Simulation summary

According to SCAN, LuAlSn (P-6m2) has a calculated electronic band gap of 0.00 eV.